Q: What does DFT-PBEsol give for normal spinel TiMg2O4 (remark: doubtful)?
A: The CBM effective mass is 2.64 m₀.

Task: estimate the DFT-PBEsol result for Al4PBi2Sb (space group #25) (remark: doubtful: the gap is so narrow that the bands may be inverted).
Answer: CBM effective mass 0.04 m₀

Q: What does WC give for rhombohedral FeBiO3 (space group #161) (biaxially strained by +2.4% in the (0001) plane)?
A: The CBM effective mass is 3.12 m₀.

Q: What does DFT-r2SCAN give for Li2S3 (space group #36)?
A: The CBM effective mass is 0.63 m₀.